DFT results

We ran HSE06 ΔSCF on r2SCAN+rVV10 geometries on a surface Hf atom (bonded to 6 O, and to Ru of the adsorbate; 1.9 Å below the adsorbate-free surface's top heavy atom) beside the adsorbed product of the step O-H* + RuCp2 → O-Ru(C5H5)* + CpH on monoclinic HfO₂(1̄11) hydroxylated to 2.3 bridged and 2.3 terminal OH groups/nm² (coverage 0.76 per nm²) (remark: its lab check passed, but had no case like this; the product may have lower forms; less sure for a transition metal in a compound) and found that its Hf 4f7/2 core-level shift with respect to the substrate line is -0.29 eV. When a Hf atom (in C4H14HfN3; bonded to 3 N, and to 2 O of the surface) of the adsorbed product of the step O-Hf(C5H5)(NMe2)2* + NH3 → O-Hf(NH2)(NMe2)2* + CpH (earlier: HfCp(NMe2)3 binds at O-H and loses NMe2 as HNMe2) on α-cristobalite SiO₂(101) surface with 4.9 single silanol groups per nm² (coverage 0.61 per nm²) is calculated with PBEsol ΔSCF on r2SCAN+rVV10 geometries (remark: not checked against measurements; the product may have lower forms; less sure for a transition metal in a compound), the core-level shift (CLS) of Hf 4f7/2 referenced to Hf with 3 N and 5 C bonded neighbors in the isolated HfCp(NMe2)3 molecule is 0.60 eV.